formula	symmetry	system	functional	remark	average DOS within approximately ±0.4 eV of the Fermi level [states/eV per atom]
C2GeSi11	Cm, no. 8	N atom occupying a C lattice site (site 1 of 2), 1 of 6 replaced	GGA-PBEsol	doubtful: the cell isn't fully relaxed	0.096